Simulation summary

C₂H₄ adsorbed on bare α-quartz SiO₂(0001) with siloxane-bridge termination, undissociated, 0.70 molecules/nm² by r2SCAN+rVV10 → deformation energy of the surface 0.00 eV, deformation energy of the adsorbate 0.00 eV, interaction energy of the deformed adsorbate and surface -0.18 eV, nonlocal dispersion term of the adsorption energy -0.12 eV, zero-point energy change on adsorption 0.02 eV, highest harmonic wavenumber of the adsorbate 3220 cm-1